compound, case, method, remark, result
"t-HfO2 (101) slab in vacuum (P42/nmc, 6 cation layers)", "indexed on a 3.6 × 3.6 × 5.2 Å cell, with 2 H2O taken up on each face, doped with 2 Y for Hf and 1 O vacancy per 45 Å² cell, dopants in the middle layers", LDA on r2SCAN+rVV10 geometries, not checked against measurements; the doped film is only metastable, "E_sol vs. Y2O3 (bixbyite, consumed) and HfO2 (monoclinic, released) -0.480 eV per Y"
"t-ZrO2 (101) slab in vacuum (P42/nmc, 6 cation layers)", "indexed on a 3.6 × 3.6 × 5.2 Å cell, with 2 H2O taken up on each face, doped with 2 Y for Zr and 1 O vacancy per 45 Å² cell, dopants in the second cation layer", r2SCAN on r2SCAN+rVV10 geometries, not checked against measurements; includes a lasting rearrangement of the host, "E_sol vs. Y2O3 (bixbyite, consumed) and ZrO2 (monoclinic, released) -0.245 eV per Y"
"freestanding Hf0.5Zr0.5O2 membrane with (010) faces and 6 cation layers, derived from the polar oIII polymorph (Pca2_1)", "polar axis c, Hf and Zr in alternate planes, 2×1 cell, bare, doped with 2 Y for Hf and 1 O vacancy per 53 Å² cell, dopants in the middle layers", r2SCAN+rVV10, not checked against measurements; includes a rearrangement of a face, "E_sol vs. Y2O3 (bixbyite, consumed) and HfO2 (monoclinic, released) -0.143 eV per Y; absolute change in vacuum-level offset upon doping 0.14 eV"